Simulation summary

crystal & space group & functional & La 5d electron count per atom (filled states) & La 4f electron count per atom (filled states) & occupied La 4f band center relative to the Fermi level [eV] & B 2p electron count per atom (filled states) & C 2p electron count per atom (filled states) & occupied C 2p band center relative to the Fermi level [eV] \\
\hline
La3BC3 & Cmcm & r2SCAN & 1.8 & 0.2 & -1.66 & 2.3 & 3.3 & -2.17 \\